crystal & space group & system & functional & remark & result \\
\hline
h-boron nitride & - & silicon dopant on a boron site adjacent to a vacant boron site, q = -1, S = 1/2, approximately C1 symmetry, experimental lattice & r2SCAN on HSE06 geometries & - & total spin population on the B atoms 0.01 electrons; total spin population on the N atoms 0.99 electrons; total spin population on the Si atoms 0.00 electrons \\
alpha-quartz silica & - & boron dopant on a silicon site adjacent to an interstitial sodium atom, q = -1, S = 1/2, approximately C1 symmetry & HSE & this charge is never the stable one & total spin population on the B atoms 0.00 electrons; total spin population on the Na atoms 0.00 electrons; total spin population on the O atoms 0.46 electrons; total spin population on the Si atoms 0.54 electrons \\
HfSiO4 & I41/amd & B on Si's site next to interstitial H, charge +1, spin 1/2, about C1 symmetry & r2SCAN on HSE06 geometries & - & total spin population on the B atoms -0.02 electrons; total spin population on the H atoms 0.00 electrons; total spin population on the Hf atoms -0.02 electrons; total spin population on the O atoms 1.04 electrons; total spin population on the Si atoms 0.00 electrons \\
sinoite (disilicon dinitride oxide) & - & boron dopant on a silicon site adjacent to antisite oxygen on the nitrogen sublattice, q = -1, S = 1/2, approximately C1 symmetry & r2SCAN on HSE06 geometries & this charge is never the stable one & total spin population on the B atoms 0.49 electrons; total spin population on the N atoms 0.17 electrons; total spin population on the O atoms 0.14 electrons; total spin population on the Si atoms 0.19 electrons \\
carbon & Fd-3m, no. 227 & substitutional boron atom adjacent to a substitutional nitrogen atom, net charge -1, electron spin 1/2, roughly Cs local symmetry & PBEsol on HSE06 geometries & - & total spin population on the B atoms 0.00 electrons; total spin population on the C atoms 0.80 electrons; total spin population on the N atoms 0.20 electrons \\
wurtzite GaN & P63mc & B on Ga's site next to Mn on Ga's site, charge -1, spin 5/2, about C1 symmetry & r2SCAN on HSE06 geometries & - & total spin population on the B atoms 0.01 electrons; total spin population on the Ga atoms 0.12 electrons; total spin population on the Mn atoms 4.49 electrons; total spin population on the N atoms 0.38 electrons \\